HSE06 predicts that oxygen-site bromine in C-type scandium oxide has a distance from the Br atom to its nearest neighbour, O (charge +5) of 1.71 Å, a displacement of the Br atom from the lattice site (charge +5) of 1.84 Å, a distance from the Br atom to its nearest neighbour, O (charge +3) of 1.80 Å, a displacement of the Br atom from the lattice site (charge +3) of 0.75 Å, a distance from the Br atom to its nearest neighbour, O (charge +2) of 2.29 Å and a displacement of the Br atom from the lattice site (charge +2) of 0.58 Å.